DFT results

HSEsol gives an ultrathin sheet of PtS2 [R-3m] (layer count 1) an E_vac − E_CBM of 4.32 eV.